| Compound | System | Functional | Remark | PE vs. resting slab + distant projectile [eV] |
|---|---|---|---|---|
| bare amorphous InGaZnO4 | one impact of a neutral 35 eV Ar atom, perpendicular impact, aimed 0.86 Å laterally from an O atom 2.0 Å beneath the top and 1.02 Å from a Zn atom 2.0 Å beneath the top, 0 K slab, at the instant of greatest force on the projectile | PBEsol on r2SCAN geometries | not checked against measurements; one trajectory, not a mean; a learned potential made the glass | 18.05 |
| restructured amorphous Si3N4 with fluorine and NH | one impact of a neutral 25 eV Br atom, normal incidence at 0 K, aimed 0.1 Å off the highest Si, the path missing an F 0.6 Å above the top by 0.69 Å and an Si 0.8 Å below the top by 0.10 Å, when the force on the projectile is largest | r2SCAN+rVV10 on r2SCAN geometries | not checked against measurements; one trajectory, not a mean; a learned potential made the glass | 4.82 |
| p(2×2)-reconstructed Si(100) (initially bare, buckled dimers) after an uptake of 13.5 Cl atoms nm⁻² | one impact of a neutral 25 eV Ar atom, perpendicular impact, aimed 1.76 Å laterally from a Cl atom 2.7 Å beneath the top and 1.50 Å from a Si atom 7.7 Å beneath the top, 0 K slab, at the instant of greatest force on the projectile | r2SCAN+rVV10 on r2SCAN geometries | not checked against measurements; one trajectory, not a mean | 13.61 |
| clean (111)-oriented copper surface | one impact of a neutral 25 eV Xe atom, 0 K slab, normal-incidence trajectory whose line lies 0.71 Å and 1.90 Å from two Cu atoms at the top, taken at the projectile's force maximum | r²SCAN | not checked against measurements; one trajectory, not a mean | 9.14 |
| clean (0001)-oriented ruthenium surface | one impact of a neutral 50 eV Ar atom, at normal incidence, aiming point 0.1 Å from the highest Ru atom, line of incidence 0.10 Å from surface Ru and 1.48 Å from Ru at a depth of 2.0 Å, substrate at 0 K, when the force on the projectile peaks | r2SCAN+rVV10 on r2SCAN geometries | not checked against measurements; one trajectory, not a mean | 36.65 |
| clean TiN(100) | one impact of a neutral 15 eV Ar atom, perpendicular impact, aimed 1.08 Å laterally from a surface N at the very top and 1.12 Å from a Ti atom 0.2 Å beneath the top, 0 K slab, at the instant of greatest force on the projectile | r2SCAN+rVV10 on r2SCAN geometries | not checked against measurements; one trajectory, not a mean | 9.12 |
| amorphous Al2O3 with fluorine, reconstructed | one impact of a neutral 15 eV Ar atom, incident normally, aim point 0.1 Å from the uppermost atom, F, path passing F 1.3 Å above the top at 0.07 Å and Al at the top at 0.98 Å, slab at 0 K, at the instant the projectile feels the largest force | r2SCAN+rVV10 on r2SCAN geometries | not checked against measurements; one trajectory, not a mean; a learned potential made the glass | 6.09 |